First-principles data

With revPBE, we obtain for cubic silicon nitride (remark: doubtful: it includes the strain energy of another functional's geometry) an E − E(P63/m) of 163.4 meV atom⁻¹.

Calculations on gamma-germanium(IV) nitride in Fd-3m, cubic with WC (remark: doubtful: it includes the strain energy of another functional's geometry) yield an E − E(P63/m) of 53.00 meV atom⁻¹.